Simulation summary

At the scalar-relativistic r2SCAN level, an isolated neutral Br–Ag atom pair (most stable electronic state found within the spin-unrestricted approach) shows a net number of unpaired spins (1.5 Å apart) of 0.00, a net number of unpaired spins (1.6 Å apart) of 0.00, a net number of unpaired spins (1.8 Å apart) of 0.00, a net number of unpaired spins (2 Å apart) of 0.00 and a net number of unpaired spins (2.2 Å apart) of 0.00. At the scalar-relativistic r2SCAN level, an isolated pair of neutral Be and Y atoms (lowest electronic state found, spin-unrestricted) shows a net number of unpaired spins (0.1 Å apart) of 5, a net number of unpaired spins (0.125 Å apart) of 5, a net number of unpaired spins (0.15 Å apart) of 5, a net number of unpaired spins (0.2 Å apart) of 5, a net number of unpaired spins (0.25 Å apart) of 5 and a net number of unpaired spins (0.3 Å apart) of 1. According to scalar-relativistic r2SCAN, an isolated neutral F–Sc atom pair (most stable electronic state found within the spin-unrestricted approach) has a net number of unpaired spins (1 Å apart) of 2, a net number of unpaired spins (1.1 Å apart) of 0.00, a net number of unpaired spins (1.2 Å apart) of 0.00, a net number of unpaired spins (1.3 Å apart) of 0.00, a net number of unpaired spins (1.4 Å apart) of 0.00 and a net number of unpaired spins (1.5 Å apart) of 0.00. At the scalar-relativistic MP2 level, an isolated neutral Co–Cd atom pair (most stable electronic state found within the spin-unrestricted approach) (remark: less sure, as one determinant describes the pair poorly; unlike r2SCAN's) shows a net number of unpaired spins (1.4 Å apart) of 3.